First-principles data

Task: estimate the AM05+U result for BeZn2CdSeTe3 (Pm).
Answer: electron band mass 0.13 m₀

Q: What does HSE06+D3(BJ) give for Lu₃H₃I₂ClBr₃ (No. 8) (remark: doubtful)?
A: The electron band mass is 0.70 m₀.

Q: What does PBEsol give for SnInBaH (No. 156)?
A: The electron band mass is 0.04 m₀.

Task: estimate the r2SCAN result for AlLaB₂O₆ (No. 148) (remark: doubtful).
Answer: electron band mass 3.75 m₀

Q: What does PBEsol give for GeSi₉ (No. 82) (remark: doubtful)?
A: The electron band mass is 0.26 m₀.

Task: estimate the r2SCAN result for MgCd₂STe₂ (No. 156).
Answer: electron band mass 0.17 m₀

Task: estimate the r2SCAN result for ZrRb₂F₄Cl₂ (No. 12) (remark: doubtful).
Answer: electron band mass 5.13 m₀

Task: estimate the PBEsol result for Fr₃TeS (No. 174).
Answer: electron band mass 0.24 m₀